PET-OMat-S (machine-learned potential) gives neutral interstitial cadmium in trigonal HgCd7S6Te2 [#156] (48-atom cell, from the pure elements) an E_form of 1.32 eV. LDA predicts that a neutral nitrogen vacancy in cubic Zn4P6N12Se [#217] (46-atom cell, from the pure elements) (remark: doubtful: it includes the strain energy of another functional's geometry) has an E_form of 4.38 eV. PBEsol gives a neutral silicon vacancy in tetragonal Cu6LaSi2 [#123] (36-atom cell, from the pure elements) an E_form of 2.32 eV. r²SCAN+rVV10 gives a neutral antimony vacancy in filled skutterudite Fe4BaSb12 (34-atom cell, from the pure elements) (remark: doubtful) an E_form of 2.22 eV.